Calculated properties

Calculations on the etch step (*Si)2(*SiBr)SiBr + Cl2(g) → (*Si)2SiBrCl + *SiBrCl (Cl2 breaking the Si-Si dimer bond) on Si(100)-(2×1), with one Br on each dimer atom (1.18 nm² cell) with HSE06-D3(BJ)//r2SCAN+rVV10 (remark: its k-points omit Γ, so the gap may be too wide) yield a theoretical gap of the thin slab with its surface states (before the step) of 1.93 eV, a highest occupied level of the slab (before the step, relative to vacuum) of -6.26 eV, a lowest unoccupied level of the slab (before the step, relative to vacuum) of -4.33 eV and a theoretical gap of the thin slab with its surface states (with the products adsorbed) of 1.91 eV.
With HSE06-D3(BJ)//r2SCAN+rVV10, we obtain for the reaction Zr-O-H* + ZrCl4 → Zr-O-ZrCl3* + HCl (next cycle's ligand exchange; following O-H* + ZrCl4 → O-ZrCl3* + HCl and then O-ZrCl3* + H2O → O-ZrCl2(OH)* + HCl and then O-ZrCl2(OH)* + H2O → O-ZrCl(OH)2* + HCl and then O-ZrCl(OH)2* + H2O → O-Zr(OH)3* + HCl; the grafted Zr is bonded to one O and one OH of the surface) on hydroxylated α-cristobalite SiO<sub>2</sub>(101) (single silanols, 4.9 OH/nm²) (slab area 1.63 nm² per cell) a theoretical gap of the thin slab with its surface states (before the step) of 7.47 eV, a highest occupied level of the slab (before the step, relative to vacuum) of -8.60 eV, a lowest unoccupied level of the slab (before the step, relative to vacuum) of -1.13 eV, a theoretical gap of the thin slab with its surface states (at the transition state) of 5.64 eV, a theoretical gap of the thin slab with its surface states (after the step, with any gaseous product gone) of 5.87 eV and a highest occupied level of the slab (after the step, with any gaseous product gone, relative to vacuum) of -8.59 eV.